Computed values

PBEsol gives a neutral Al vacancy (next to 6 Al, 3 Hf and 3 Nb) in Hf5NbAl2C4 (P3m1) (36-atom cell, from the pure elements) an energy of formation of 3.18 eV. HSE06 predicts that a neutral Si-on-C antisite in Zr4C2SiSn (P-6m2) (32-atom cell, from the pure elements) (remark: doubtful: it includes the strain energy of another functional's geometry) has an energy of formation of 2.50 eV. HSE06 predicts that the V(Se) (q = 0) defect in YScSe₂ (#164) (36-atom supercell, elemental reference states) (remark: doubtful: it includes the strain energy of another functional's geometry) has an energy of formation of 4.70 eV. r²SCAN+SOC predicts that the V(Ta) (q = 0) defect (site 1 of 3) in HfTa₅C₅ (#12) (33-atom supercell, elemental reference states) (remark: doubtful: it includes the strain energy of another functional's geometry) has an energy of formation of 3.60 eV. PBEsol predicts that a neutral Ga interstitial in La2Au4Ga3Sb (P-4m2) (30-atom cell, from the pure elements) has an energy of formation of 1.41 eV. HSE06 gives the Heᵢ (q = 0) defect in MgIn₄Ga₄ (#139) (27-atom supercell, elemental reference states) (remark: doubtful: it includes the strain energy of another functional's geometry) an energy of formation of 2.52 eV. SCAN+rVV10 gives a neutral Sn-on-Pt antisite in Hf6PtSn (Pm-3) (32-atom cell, from the pure elements) (remark: doubtful: it includes the strain energy of another functional's geometry) an energy of formation of 0.72 eV. PBEsol predicts that a neutral Mo-on-Hg antisite in HgMoO4 (C2/c) (24-atom cell, from the pure elements) has an energy of formation of -0.28 eV. r²SCAN predicts that the B(Ir) (q = 0) defect in Ba₂Ir₂BGe₂ (#12) (28-atom supercell, elemental reference states) has an energy of formation of 2.32 eV. HSE06 gives a neutral Pd vacancy (13-fold site) in Pd2Sn (P-62m) (27-atom cell, Sn-rich) (remark: doubtful: it includes the strain energy of another functional's geometry) an energy of formation of 0.50 eV. HSE06 gives the v(O) (q = 0) defect (next to 1 Al and 1 V) in AlVO₄ (#30) (24-atom supercell, elemental reference states) an energy of formation of 3.14 eV. LDA predicts that the V(Ti) (q = 0) defect in Ti₂Pt₂Pd (#127) (30-atom supercell, elemental reference states) (remark: doubtful: it includes the strain energy of another functional's geometry) has an energy of formation of 3.59 eV.